{"formula": "matlockite-type lead fluoride iodide", "xc": "HSE06", "computed band gap Eg [eV]": 2.6}